Task: estimate the r2SCAN+rVV10 result for S_1 on Ag(100).
Answer: minimum adatom–Ag distance in the ground-state adsorption geometry 2.51 Å, perpendicular height over the clean surface's highest atom, in the most favorable site 1.43 Å, QTAIM (Bader) charge at the minimum-energy site -0.67 e and Hirshfeld spin moment (absolute value) of the adsorbed atom at its global-minimum adsorption site 0.00 Bohr magnetons